{"compound": "interstitial Al in amorphous MgSiO3", "system": "averaged over the lowest-energy site in each cell", "method": "HSE06 on r2SCAN geometries", "remark": "not checked against measurements; a learned potential made the glass; charge or spin leaves the guest in some cells; an electronic state is unsure", "transition level above valence band (+1/0) [eV]": 5.02}